According to HISS, Y2Mg4Ca3 (10-10) in P-3m1 (9.5 Å thick film) has a density of states within about 0.2 eV of the Fermi level of 0.824 states/eV per atom.

According to DFT (PBEsol), the (010) surface of ScTiGe4 in Amm2 (3.7 Å film) has a density of states within about 0.2 eV of the Fermi level of 0.496 states/eV per atom.

At the HSE06 hybrid DFT level, the (100) surface of MgSc2Sn2 in P4/mbm (7.4 Å film) shows a density of states within about 0.2 eV of the Fermi level of 0.444 states/eV per atom.

At the HSE12 level, Sn4CuAu2 (001) in C2/m (11.7 Å thick film) shows a density of states within about 0.2 eV of the Fermi level of 0.312 states/eV per atom.

According to r2SCAN meta-GGA, the (11-20) surface of Nb4B2SnAs in P-6m2 (8.3 Å film) has a density of states within about 0.2 eV of the Fermi level of 0.528 states/eV per atom.

At the HISS level, Ti2Ge in I4/mcm shows a density of states within about 0.2 eV of the Fermi level of 0.328 states/eV per atom.

According to DFT (PBEsol), Ir3Se2Te4 in C2/m has a density of states within about 0.2 eV of the Fermi level of 0.177 states/eV per atom.

At the r2SCAN meta-GGA level, Al2In (11-20) in P-3m1 (4.5 Å thick film) (remark: doubtful) shows a density of states within about 0.2 eV of the Fermi level of 0.502 states/eV per atom.

At the HSE06 hybrid DFT level, Pd2TiZr (110) in P4/mmm (8.7 Å thick film) shows a density of states within about 0.2 eV of the Fermi level of 0.780 states/eV per atom.

At the HSE06 hybrid DFT level, MoV8 (100) in I4/mmm (4.5 Å thick film) shows a density of states within about 0.2 eV of the Fermi level of 0.655 states/eV per atom.

According to HSE12s, a slab model of the (0001) surface of Mo2Ti3 (~9 Å slab cut parallel to {111} of the cubic parent structure, with Nb occupying the outermost Ti sites) has a density of states within about 0.2 eV of the Fermi level of 1.008 states/eV per atom.

According to HISS, AlRu4Ti5 in P4/mmm has a density of states within about 0.2 eV of the Fermi level of 0.384 states/eV per atom.

According to GAM, a slab model of the (110) surface of Pt2Nb (~10 Å thick, outermost Nb replaced by Ta) has a density of states within about 0.2 eV of the Fermi level of 0.677 states/eV per atom.

At the r2SCAN+SOC level, AgPdF4 (001) in P2_1/c (8.4 Å thick film) (remark: doubtful: a missing or small moment may come from starting with too little spin, or none) shows a density of states within about 0.2 eV of the Fermi level of 0.668 states/eV per atom.

At the r2SCAN meta-GGA level, In2RhBa (001) in Cmcm (12.0 Å thick film) shows a density of states within about 0.2 eV of the Fermi level of 0.531 states/eV per atom.

According to r2SCAN meta-GGA, Ga3ZnLa (001) in P2_1/m (11.4 Å thick film) has a density of states within about 0.2 eV of the Fermi level of 0.354 states/eV per atom.

According to r2SCAN meta-GGA, Ga2Pd6Sc (010) in C2/m (9.0 Å thick film) has a density of states within about 0.2 eV of the Fermi level of 0.463 states/eV per atom.

At the HISS level, AgAu2Mg2 (101) in P4/mbm (11.9 Å thick film) shows a density of states within about 0.2 eV of the Fermi level of 0.280 states/eV per atom.

According to DFT (PBEsol), PtRhGe2 (010) in Pmn2_1 (11.1 Å thick film) has a density of states within about 0.2 eV of the Fermi level of 0.544 states/eV per atom.

According to HSE12s, a slab model of the (001) surface of Sc3GeS2 (~11 Å slab cut parallel to {110} of the cubic parent structure, with Y occupying the outermost Sc sites) has a density of states within about 0.2 eV of the Fermi level of 0.375 states/eV per atom.

At the DFT-LDA level, Au6GeBi2 in P-3m1 shows a density of states within about 0.2 eV of the Fermi level of 0.332 states/eV per atom.

According to r2SCAN+SOC, Y3CBi in P6_3/mmc has a density of states within about 0.2 eV of the Fermi level of 0.983 states/eV per atom.

At the rev-vdW-DF2 level, the (110) surface of La2IrPd in Fm-3m (5.0 Å film) shows a density of states within about 0.2 eV of the Fermi level of 0.614 states/eV per atom.

According to r2SCAN+rVV10, CrMoV2 (110) in Fm-3m (10.5 Å thick film) has a density of states within about 0.2 eV of the Fermi level of 0.972 states/eV per atom.

At the r2SCAN+SOC level, SnPt4 (100) in I4/m (9.4 Å thick film) shows a density of states within about 0.2 eV of the Fermi level of 0.728 states/eV per atom.

According to DFT (PBEsol), the (110) surface of CoSn4 in Ccce (5.4 Å film) has a density of states within about 0.2 eV of the Fermi level of 0.673 states/eV per atom.

At the rev-vdW-DF2 level, RuLa (11-20) in P6_3/mmc (9.7 Å thick film) (remark: doubtful) shows a density of states within about 0.2 eV of the Fermi level of 0.718 states/eV per atom.

According to DFT (PBEsol), the (010) surface of Y2Ni2Sn in Immm (11.1 Å film) has a density of states within about 0.2 eV of the Fermi level of 0.735 states/eV per atom.

According to WC, PtIr8 in I4/mmm has a density of states within about 0.2 eV of the Fermi level of 1.027 states/eV per atom.

At the DFT (PBEsol) level, Ti12Zr6O (0001) in R-3m (9.6 Å thick film) shows a density of states within about 0.2 eV of the Fermi level of 1.682 states/eV per atom.

At the HSE06 hybrid DFT level, Sc2C (10-10) in P-3m1 (8.5 Å thick film) shows a density of states within about 0.2 eV of the Fermi level of 0.631 states/eV per atom.

At the DFT-LDA level, Ni2PtCo2 in R-3m shows a density of states within about 0.2 eV of the Fermi level of 1.285 states/eV per atom, a spin polarisation near the Fermi level of -73.19 % and a largest spin moment on one atom of 1.710 μB.